With scalar-relativistic r2SCAN, we obtain for the isolated neutral Ca–Zn diatomic system (lowest electronic state found, unrestricted calculation) a net number of unpaired spins at a separation of 1.1 Å of 2, a net number of unpaired spins at a separation of 1.2 Å of 2, a net number of unpaired spins at a separation of 1.3 Å of 2, a net number of unpaired spins at a separation of 1.4 Å of 2, a net number of unpaired spins at a separation of 1.5 Å of 2 and a net number of unpaired spins at a separation of 1.6 Å of 2.

With scalar-relativistic r2SCAN, we obtain for an isolated pair of neutral Co and Hf atoms (lowest electronic state found, spin-unrestricted) a net number of unpaired spins at a separation of 1.4 Å of 1, a net number of unpaired spins at a separation of 1.5 Å of 1, a net number of unpaired spins at a separation of 1.6 Å of 1 and a net number of unpaired spins at a separation of 1.8 Å of 1.